formula & space group & expt. & method & result \\
\hline
BaAg(CO3)2 & C2/c & - & HSE06 & computed direct band gap 1.58 eV \\
Ti$_{3}$FeBi$_{5}$O$_{15}$ & Cm & Ti3FeBi5O15 (Aurivillius, Cmc21): optical gap = 3.3 eV (direct allowed transition, polycrystalline film, approximate), optical gap = 3.3 eV (298 K, direct allowed transition, approximate, polycrystalline film, optical) & r²SCAN+U & computed direct band gap 2.72 eV; computed SOC-corrected band gap 2.33 eV \\